Sn3PtS4Se2Te2 (space group P1) by r2SCAN+D3(BJ) (remark: without LO-TO splitting) => highest phonon wavenumber at q = 0 (without LO–TO splitting) 301 cm^-1